| Crystal | Space group | System | Functional | N(E) within ~0.2 eV of E_F [states/eV per atom] | E(ε) − E(0) [meV per atom] | Average in-plane stress (tensile positive) [GPa] |
|---|---|---|---|---|---|---|
| Ti2ZrSe2Te4 | P3m1 | +0.8% biaxial strain in the (0001) plane | rVV10 | 0.729 | 1.143 | 0.719 |